{"compound": "Ru3Ge2", "space_group": "No. 166", "method": "r²SCAN", "D_calc [g cm⁻³]": 10.54, "decomposition energy (negative if stable) [meV per atom]": 210, "atomization energy per atom [eV per atom]": 5.34, "density of states at the Fermi energy [per eV per atom]": 0.86}
{"compound": "ScBe3AlC3", "space_group": "R3m", "method": "r²SCAN", "D_calc [g cm⁻³]": 3.10, "decomposition energy (negative if stable) [meV per atom]": 48, "atomization energy per atom [eV per atom]": 5.63}
{"compound": "La2CoTiS5", "space_group": "No. 36", "method": "r2SCAN+rVV10", "D_calc [g cm⁻³]": 4.97, "decomposition energy (negative if stable) [meV per atom]": 22, "atomization energy per atom [eV per atom]": 5.67}
{"compound": "Ge3As4", "space_group": "P4/nmm", "method": "r2SCAN+rVV10", "D_calc [g cm⁻³]": 6.19, "atomization energy per atom [eV per atom]": 3.38, "density of states at the Fermi energy [per eV per atom]": 0.332}
{"compound": "CdZnSn2Sb4", "space_group": "I-42m", "method": "r2SCAN+rVV10", "D_calc [g cm⁻³]": 5.74, "decomposition energy (negative if stable) [meV per atom]": 11, "atomization energy per atom [eV per atom]": 2.70, "density of states at the Fermi energy [per eV per atom]": 0.04}
{"compound": "HgZn3Se4", "space_group": "I-42m", "method": "r2SCAN+rVV10", "D_calc [g cm⁻³]": 6.19, "decomposition energy (negative if stable) [meV per atom]": 13, "atomization energy per atom [eV per atom]": 2.75}
{"compound": "Sc2ZrTaN5", "space_group": "Pbam", "method": "r²SCAN", "D_calc [g cm⁻³]": 6.89, "decomposition energy (negative if stable) [meV per atom]": 48, "atomization energy per atom [eV per atom]": 6.84}
{"compound": "Ru2O2(SO4)", "space_group": "No. 14", "method": "r2SCAN+U", "D_calc [g cm⁻³]": 5.61, "decomposition energy (negative if stable) [meV per atom]": 17}
{"compound": "FeAsTe", "space_group": "No. 61", "method": "r²SCAN", "D_calc [g cm⁻³]": 8.04, "decomposition energy (negative if stable) [meV per atom]": 22, "atomization energy per atom [eV per atom]": 3.36, "experimental value": "FeAsTe (arsenopyrite type, P21/c): density 7.98 g/cm³ (298 K, X-ray density)"}
{"compound": "Ni3BiN", "space_group": "No. 139", "method": "r2SCAN+rVV10", "D_calc [g cm⁻³]": 9.23, "decomposition energy (negative if stable) [meV per atom]": 35, "atomization energy per atom [eV per atom]": 4.39, "density of states at the Fermi energy [per eV per atom]": 0.34}
{"compound": "Ga2SiS5", "space_group": "No. 23", "method": "r2SCAN+rVV10", "D_calc [g cm⁻³]": 3.23, "decomposition energy (negative if stable) [meV per atom]": 14, "atomization energy per atom [eV per atom]": 4.06}
{"compound": "Sr2Y2Se5", "space_group": "No. 12", "method": "r²SCAN", "D_calc [g cm⁻³]": 4.47, "decomposition energy (negative if stable) [meV per atom]": 16, "atomization energy per atom [eV per atom]": 5.00}
{"compound": "Mo2Re2H3", "space_group": "No. 156", "method": "r²SCAN", "D_calc [g cm⁻³]": 13.82, "decomposition energy (negative if stable) [meV per atom]": 96, "atomization energy per atom [eV per atom]": 4.68, "density of states at the Fermi energy [per eV per atom]": 0.41}
{"compound": "Li2MoTe3", "space_group": "No. 1", "method": "r²SCAN", "D_calc [g cm⁻³]": 4.88, "decomposition energy (negative if stable) [meV per atom]": 84, "atomization energy per atom [eV per atom]": 3.26}
{"compound": "CdAlSbSe", "space_group": "No. 31", "method": "r2SCAN+rVV10", "D_calc [g cm⁻³]": 4.95, "decomposition energy (negative if stable) [meV per atom]": -12, "atomization energy per atom [eV per atom]": 3.15}
{"compound": "Mn6Sn", "space_group": "No. 12", "method": "r²SCAN", "D_calc [g cm⁻³]": 6.72, "decomposition energy (negative if stable) [meV per atom]": 17, "atomization energy per atom [eV per atom]": 3.25, "density of states at the Fermi energy [per eV per atom]": 0.57}